First-principles data

At the r²SCAN level, monoclinic Ir₂Y₂Si (C2/c, monoclinic) shows an imaginary dielectric function ε_2 (interband only) at 0.5 eV of 58, an imaginary dielectric function ε_2 (interband only) at 0.75 eV of 40, an imaginary dielectric function ε_2 (interband only) at 1 eV of 31, an imaginary dielectric function ε_2 (interband only) at 1.25 eV of 27, an imaginary dielectric function ε_2 (interband only) at 1.5 eV of 21 and an imaginary dielectric function ε_2 (interband only) at 2 eV of 14.
According to r²SCAN, rhombohedral AuAg₂F (R3m, rhombohedral) has a number of 4d electrons per silver atom in filled states of 9.9, an occupied Ag 4d band center relative to the Fermi level of -3.98 eV, a number of 5d electrons per gold atom in filled states of 9.8, an occupied Au 5d band center relative to the Fermi level of -4.19 eV, a number of 2p electrons per fluorine atom in filled states of 5.7 and an occupied F 2p band center relative to the Fermi level of -5.09 eV.
At the r²SCAN + spin-orbit coupling level, rhombohedral AlLiRb₂F₆ (R3̄m, rhombohedral) shows a magnitude of the valence-band spin splitting of 0.00 meV, a valence-band spin-splitting constant of 0.00 eV Å, a spin-orbit-induced spin splitting in the conduction band of 0.00 meV and a conduction band spin splitting parameter α_c of 0.00 eV Å.
At the r²SCAN level, rhombohedral Zn₂Ir₇Y₃ (R3̄m, rhombohedral) shows a bulk modulus of 201 GPa.
According to r²SCAN, clathrate-II Na₂RbGe₁₇ has an abs. cross section per particle volume (small sphere in water, 400–700 nm) of 7.1 μm²/μm³ and an abs. cross section per particle volume (small sphere in water, 700–1350 nm) of 13 μm²/μm³.
At the r²SCAN level, ScPtAlSi (Cmc21) shows a Fermi-level DOS including spin-orbit effects of 0.25 per eV per atom and a cohesive energy per atom with spin-orbit coupling (SOC) of 5.32 eV/atom.
According to r²SCAN, orthorhombic AgMg₄Ba (Pmma, orthorhombic) has a minimum Mg–Ag interatomic distance of 2.70 Å and a minimum Ba–Ag interatomic distance of 3.37 Å.
According to r²SCAN+rVV10, C20H24Cl2N8Ru (I4) has a number of 4d electrons per ruthenium atom in filled states of 6.7, a Ru 4d-band center vs. VBM (occupied states) of -1.42 eV, a number of 2p electrons per carbon atom in filled states of 2.6, a C 2p-band center vs. VBM (occupied states) of -6.23 eV, a number of 2p electrons per nitrogen atom in filled states of 3.3 and a N 2p-band center vs. VBM (occupied states) of -5.30 eV.
At the r²SCAN+rVV10 shifted to the HSE06 gap level, RbZnAuSe2 (Cmme) shows an index of refraction for a-polarized light (589 nm) of 2.69, a n_b(589 nm) of 2.42 and a refractive index along the c axis at 589 nm of 2.62.
At the r²SCAN level, orthorhombic AuSrO₂ (Pmma, orthorhombic) shows an abs. cross section per particle volume (small sphere in water, 400–700 nm) of 26 μm²/μm³ and an abs. cross section per particle volume (small sphere in water, 700–1350 nm) of 0.42 μm²/μm³.
According to r²SCAN, monoclinic Co₂Ca₂Ge₂C (C2/m, monoclinic) has a heat of formation of -0.39 eV/atom.
According to HSE, rhombohedral RuCaO₃ (R3̄c, rhombohedral) has a computed E_g (one spin channel) of 2.43 eV.